r2SCAN run on InSe (dopant: Cd, doping density: 10^17.7/cm³, growth: 650 °C at anion share 1) (remark: in holes, at the solubility limit) finished: doping limit in cm⁻³ (log10) = 17.44
r2SCAN run on GaSe, doped with 10^17.9 cm⁻³ Zn and 10^20.7 cm⁻³ Te, grown at 900 °C with anion share 0.8 (remark: in holes, at the solubility limit) finished: doping limit in cm⁻³ (log10) = 17.90